Crystal & Case & Method & Remark & Result \\
\hline
clean Al(111) & surface Al atom (bonded to 7 Al, and to F of the adsorbate; 0.3 Å above the adsorbate-free surface's top heavy atom) beside reacted WF6 (split into F5W (on Al) and F (on Al)), 0.91 nm⁻² coverage & PBEsol ΔSCF on r²SCAN+rVV10 geometries & its lab check passed, but had no case like this; other products may be lower & Al 2p3/2 core-level binding energy relative to E_F (calibrated against one experimental peak) 72.88 eV; Al 2p3/2 BE shift from the substrate signal 0.24 eV \\
bare NiAl(110) surface & surface Al atom (bonded to 6 Ni and 4 Al, and to F of the adsorbate; 0.1 Å above the adsorbate-free surface's top heavy atom) beside reacted WF6 (split into F5W (on Al and Ni) and F (on Al)), 1.08 nm⁻² coverage & r²SCAN ΔSCF on r²SCAN+rVV10 geometries & its lab check passed, but had no case like this; its calibration, in a metal, may not carry over; other products may be lower & Al 2p3/2 core-level binding energy relative to E_F (calibrated against one experimental peak) 72.85 eV \\
(101) face of alpha-cristobalite SiO2 carrying 4.9 hydroxyls per square nanometre as single silanols & Al atom (bonded to 3 O, and to O of the surface) of intact adsorbed Al(OMe)3, 0.61 nm⁻² coverage & HSE06 ΔSCF on r²SCAN+rVV10 geometries & its lab check passed, but had no case like this; its calibration, in a metal, may not carry over & Al 2p3/2 binding energy (referenced to the vacuum level of the adsorbate-free surface, calibrated to one measured line) 79.65 eV \\
bare RuAl(110) surface & surface Al atom (bonded to 6 Ru and 3 Al, and to F and C of the adsorbate; 0.1 Å above the adsorbate-free surface's top heavy atom) beside reacted CF (split into C (on Al and Ru) and F (on Al and Ru)), 1.00 nm⁻² coverage & r²SCAN ΔSCF on r²SCAN+rVV10 geometries & its lab check passed, but had no case like this; its calibration, in a metal, may not carry over; other products may be lower & Al 2p3/2 core-level binding energy relative to E_F (calibrated against one experimental peak) 72.80 eV \\
hydroxylated α-Al2O3(0001) (15.3 bridging OH/nm²) & Al atom (in C3H9Al, which has no bond to the surface; bonded to 3 C) of the adsorbed product of the step O-SiMe3* + Al2Me6 → O-Al2Me5* + SiMe4 (earlier: SiMe3(NMe2) binds at O-H and loses NMe2 as HNMe2), 0.73 nm⁻² coverage & HSE06 ΔSCF on r²SCAN+rVV10 geometries & its lab check passed, but had no case like this; its calibration, in a metal, may not carry over; the product may have lower forms & Al 2p3/2 binding energy (referenced to the vacuum level of the adsorbate-free surface, calibrated to one measured line) 77.21 eV \\
gaseous tris(dimethylamido)aluminium (Al(NMe2)3) & Al atom (bonded to 3 N), one molecule in free space & HSE06 ΔSCF on r²SCAN+rVV10 geometries & its lab check passed, but lacked some of these elements; its calibration, in a metal, may not carry over & binding energy E_b of the aluminum 2p3/2 level with respect to the vacuum level on a scale anchored to one measured peak 78.68 eV \\
(OH + H)/Si(100)-(2×1) (one pair per dimer, all OH on one side of the row) & Al atom (in AlCl; bonded to Cl, and to 2 O of the surface) of the adsorbed product of the step O-H* + O-AlCl2* → (O)2AlCl* + HCl (earlier: AlCl3 monomer binds at O-H and loses Cl as HCl), 0.85 nm⁻² coverage & r²SCAN ΔSCF on r²SCAN+rVV10 geometries & its lab check passed, but had no case like this; its calibration, in a metal, may not carry over; the product may have lower forms & Al 2p3/2 binding energy (referenced to the vacuum level of the adsorbate-free surface, calibrated to one measured line) 79.87 eV \\
clean Mo(110) & Al atom (in C4H10Al; bonded to 2 C, and to 4 Mo of the surface) of reacted AlEt3 (split into C4H10Al (on Mo) and C2H5 (on Mo)), 0.89 nm⁻² coverage & RPBE ΔSCF on r²SCAN+rVV10 geometries & its lab check passed, but had no case like this; its calibration, in a metal, may not carry over; other products may be lower & Al 2p3/2 core-level binding energy relative to E_F (calibrated against one experimental peak) 72.20 eV \\
bare AlN(10-10) surface & surface Al atom (bonded to 3 N, and to O of the adsorbate; 0.1 Å below the adsorbate-free surface's top heavy atom) beside intact adsorbed acetylacetone (enol), 1.08 nm⁻² coverage & PBEsol ΔSCF on r²SCAN+rVV10 geometries & its lab check passed, but had no case like this; its calibration, in a metal, may not carry over; at best metastable, as a reacted form is lower & Al 2p3/2 binding energy (referenced to the vacuum level of the adsorbate-free surface, calibrated to one measured line) 78.00 eV \\
0.25 ML O(fcc)/Ir(111)-(2×2) & Al atom (in C4H10Al; bonded to 2 C, and to O and 2 Ir of the surface) of reacted AlEt3 (split into C4H10Al (on Ir and O) and C2H5 (on O)), 0.98 nm⁻² coverage & RPBE ΔSCF on r²SCAN+rVV10 geometries & its lab check passed, but had no case like this; its calibration, in a metal, may not carry over; other products may be lower & Al 2p3/2 core-level binding energy relative to E_F (calibrated against one experimental peak) 72.77 eV \\
amorphous InGaZnO4 with 6.9 OH groups/nm² & Al atom (bonded to 2 C and Cl, and to O of the surface) of intact adsorbed AlMe2Cl, 0.86 nm⁻² coverage & HSE06 ΔSCF on r²SCAN+rVV10 geometries & its lab check passed, but had no case like this; one small patch, and a learned potential made the glass; the surface is metastable, as it has a lower form; its calibration, in a metal, may not carry over; a bond of the surface opens & Al 2p3/2 binding energy (referenced to the vacuum level of the adsorbate-free surface, calibrated to one measured line) 78.31 eV \\
OH/4H-SiC(0001) (1 OH on every top-layer Si) & Al atom (bonded to 3 Cl, and to 3 O of the surface) of intact adsorbed AlCl3, 1.02 nm⁻² coverage & r²SCAN ΔSCF on r²SCAN+rVV10 geometries & its lab check passed, but had no case like this; an idealized termination; its calibration, in a metal, may not carry over & Al 2p3/2 binding energy (referenced to the vacuum level of the adsorbate-free surface, calibrated to one measured line) 79.80 eV \\
uncovered (111) face of CoSi2 with a terminal silicon–cobalt–silicon trilayer & Al atom (in C4H10AlO; bonded to O and C, and to Co of the surface) of reacted AlMe2(OiPr) (split into C4H10AlO (on Co and Si) and CH3 (on Si)), 0.91 nm⁻² coverage & RPBE ΔSCF on r²SCAN+rVV10 geometries & its lab check passed, but had no case like this; its calibration, in a metal, may not carry over; other products may be lower & Al 2p3/2 core-level binding energy relative to E_F (calibrated against one experimental peak) 73.30 eV \\
gaseous triisopropoxoaluminium (Al(OiPr)3) & Al atom (bonded to 3 O), one molecule in free space & RPBE ΔSCF on r²SCAN+rVV10 geometries & its lab check passed, but lacked some of these elements; its calibration, in a metal, may not carry over & binding energy E_b of the aluminum 2p3/2 level with respect to the vacuum level on a scale anchored to one measured peak 79.72 eV \\